crystal  symmetry  method  magnetization M [μB/atom]
Ba2CdTe3  Pnma  DFT (r2SCAN)  0.0
Ca2AgZn  P4/mmm  r²SCAN+rVV10  0.0